r²SCAN gives AuNb2C [P63/mmc] (remark: metallic, and in good metals electrons carry most of the heat) an electronic heat conductivity λe at 300 K by the Wiedemann–Franz–Lorenz law of 36 W/m·K, a B/G of 2.58, a P-wave velocity VP of 5.31 km/s, a shear wave velocity of 2.68 km/s, a mean sound speed of 3.01 km/s, a Debye characteristic temperature of 364 K and a κ_min of 0.98 W/m·K.
r²SCAN predicts that Tb2OS2 [P21/c] has a B/G of 2.10, a P-wave velocity VP of 4.87 km/s, a shear wave velocity of 2.63 km/s, a mean sound speed of 2.93 km/s, a Debye characteristic temperature of 324 K and a κ_min of 0.78 W/m·K.
r²SCAN gives alpha-ThSi2-type lanthanum digermanide a C11 of 88.3 GPa, a C12 of 56.0 GPa, a C13 of 61.5 GPa, a C33 of 93.6 GPa, a C44 of 11.5 GPa and a C66 of 40.7 GPa.
HSE predicts that Cs3Au3Bi2 [R-3m] has a theoretical minimum direct energy gap of 1.76 eV, a theoretical Eg (with SOC) of 1.31 eV and a theoretical smallest direct gap including spin–orbit coupling (SOC) of 1.78 eV.
r²SCAN+rVV10 gives AuBa2P [R3m] a volume per atom of 35.9 Å³/atom.
r²SCAN predicts that Ag5O10P2 [P-1] has a bulk modulus B of 59 GPa.
r²SCAN gives AuAg3La4 [Pm] a C44 of 21.7 GPa, a C55 of 11.4 GPa, a C66 of 17.9 GPa, a C15 of 0.3 GPa, a C25 of 0.1 GPa and a C35 of -0.5 GPa.
r²SCAN predicts that Cu3Ni13 [Amm2] has a Drude plasma energy ħΩ_p of 5.78 eV, a √⟨v_F²⟩ of 3.32 ×10⁵ m/s, a product of resistivity and mean free path of 8.15 ×10⁻¹⁶ Ω m², a lowest plasma frequency ωp of 5.70 eV, an ωp,max of 5.84 eV and a product of bulk resistivity and mean free path (ρ0λ) along the optimal axis of 7.69 ×10⁻¹⁶ Ω m².